First-principles data

crystal  case  theory  remark  transition-state destabilisation relative to the clean surface, both energies referenced to the gas (positive = less stable) [eV]
the reaction CH3CH2I* → CH2CH2I* + H* on Ru(0001) precovered with 2.9 CH2CHCH2 per nm²  1.02 nm² cell  rev-vdW-DF2  this method missed its lab check on clean surfaces' barriers; the clean surface's value is doubtful  1.10